HSE06 on r2SCAN geometries predicts that an O atom (bonded to 1 In, 1 Ga and 2 Zn; 3.67 Å from the defect) at interstitial H (charge -1; as a hydroxyl; nearest metals Zn at 2.3 Å, In at 2.5 Å, Zn at 2.6 Å, In at 2.8 Å and In at 2.8 Å) in amorphous InGaZnO_x (In/Ga/Zn molar ratio 2/1/3) (remark: such values missed their lab check; a learned potential made the glass; it may ionize in a larger cell; metals trap two of the electrons, and in HSE06 such forms are almost never as stable as charge +1; the sign means little, as η is near 1) has a ¹⁷O C_Q of 3.20 MHz.
r2SCAN meta-GGA predicts that interstitial-type B defect near the boundary of non-crystalline SiO₂ on non-crystalline InGaZnO₄ (0.6 Å into the amorphous SiO2 from interface 2, bonded to 3 O at charge +3, bonded to 3 O at charge +1) (remark: one site in one model; one charge is only metastable; includes a wider rearrangement of the stack; the defect moves or rebonds away from this site; not converged with the cell's size; an unsure charge correction; the same calculation in HSE06 missed its lab check) has a trap energy ET − EV for the +3/+2 transition, with respect to the a-InGaZnO₄ valence band of 3.68 eV and a trap energy ET − EV for the +3/+1 transition, with respect to the a-InGaZnO₄ valence band of 2.31 eV.
r2SCAN+rVV10//rev-vdW-DF2 predicts that the dissociation of adsorbed Mo((CH₃)₃CN)2Cl₂ into Mo((CH₃)₃CN)Cl₂* plus (CH₃)₃CN* on molybdenum ((110) facet) preloaded with 11.4 H per square nanometre (1.75 nm² cell) (remark: the same calculation in rev-vdW-DF2 missed its lab check on clean surfaces' barriers) has a forward activation barrier from the adsorbed reactant of 0.65 eV, a TS energy vs. gas-phase reactant of -4.16 eV and a TS energy shift, covered minus clean surface, gas-referenced of 1.50 eV.
ωB97M-V//ωB97X-D3(BJ) gives the gas-phase dissociation dmae⁺ (rearranged) → CH2NMe2⁺ + HCHO (parent molecule: 2-dimethylaminoethoxyl radical) (remark: not checked against measurements) a 0 K dissociation energy of 1.01 eV.
PBEsol ΔSCF on r2SCAN+rVV10 geometries gives a C atom (bonded to 3 H and Al) of intact adsorbed AlMeCl2 on a-HfO₂ functionalized with OH at 6.7 groups/nm² (coverage 0.84 per nm²) (remark: its lab check passed, but had no case like this; one small patch, and a learned potential made the glass; partly dissociated, with a bond stretched by over 18%) a binding energy Eb of the carbon 1s level with respect to the vacuum level of the surface without adsorbates (calibrated to one measured line) of 287.62 eV.
LAK ΔSCF on r2SCAN geometries gives an O atom (bonded to 1 Si at 1.86 Å, 2 Hf at 2.19 to 2.43 Å and 2 Ti at 2.42 to 2.43 Å; bonded to the added Si; 1.3 Å outside the electrode's outer plane that the polarization points towards) at Si on Ti's site (in the electrode's outer plane that the polarization points towards) in a stack of orthorhombic Hf₀.₅Zr₀.₅O₂ slab between the (111) surfaces of two TiN electrodes, with a further 5.6 O atoms per square nanometre (remark: atoms' shifts narrowly missed their lab check; one small model of the interface; the oxide has a head-to-head domain wall; the oxide's binding energies are probably too high) a Fermi-level-referenced O 1s binding energy (calibrated with one measured line) of 532.27 eV.
HISS gives a phosphorus vacancy near the interface of Al₂O₃ with the In-terminated (001) surface of InP (8.0 Å into the InP from interface 1, the upper cation-terminated (001) face of InP against Al2O3, at a site bonded to 4 In) (remark: one site in one model; the same calculation in HSE06 missed its lab check) an energy of the +1/-1 transition level relative to the valence-band edge of InP of 1.31 eV.
r2SCAN meta-GGA predicts that an N-containing O vacancy near the interface of Al₂O₃ on an As-terminated GaAs(001) surface (1.8 Å into the amorphous Al2O3 from interface 1, the upper As-terminated (001) face of GaAs against Al2O3) (remark: one site in one model; shallow levels aren't counted) has a lowest-energy charge state over the entire GaAs bandgap of -1 e.
G0W0 from r2SCAN + r2SCAN relaxation energies gives bismuth substituting for titanium in tetragonal BaTiO₃ (remark: the perfect host is probably unstable at 0 K; spin-orbit coupling matters here, and is left out; the host's gap is unsure; not converged with the cell's size; not checked against measurements) an ε(+1/-1) − Ev of 1.73 eV.
TASK on r2SCAN geometries predicts that rhombohedral InGaZnO₄ (R3m) with Ta substituting for 11.1% of the Ga (1.4×10²¹ dopants per cm³) (crystal with Ga and Zn in separate layers, periodic array of neutral dopants, at the undoped r2SCAN lattice, site symmetry m, no spin-orbit coupling) (remark: the same calculation in HSE06 missed its lab check; another form is close in energy, and other methods may prefer it) has a theoretical change in the gap between the host-like VBM and CBM on doping of 0.023 eV.
PBEsol on HSE06 geometries gives In on P's site in zinc-blende InP [F-43m] (charge +2, spin 1, about C3v symmetry, nucleus: P with 4 In at 2.52 to 2.57 Å, 4.3 Å from the atom with the most spin, mean of 6 alike) (remark: the ground state is unsure; the isotropic part lacks core polarization; in a test radical the isotropic part was over 25% off the all-electron value) an isotropic ³¹P hyperfine coupling constant of 23.7 MHz and a ³¹P anisotropic hyperfine coupling constant b (A∥ = a + 2b) of 10.4 MHz.
transition-state theory on r2SCAN+rVV10 predicts that the reaction F* + H* → HF (ligand's removal by adsorbed hydrogen; following HF → F* + H*) on pristine W(110) surface (1.13 nm² cell) (remark: not checked against measurements; the products lie above the transition state) has a log10 k (k in s⁻¹) at 100 °C of -11.2, a log10 k (k in s⁻¹) at 200 °C of -6.0, a log10 k (k in s⁻¹) at 300 °C of -2.6 and a log10 k (k in s⁻¹) at 400 °C of -0.2.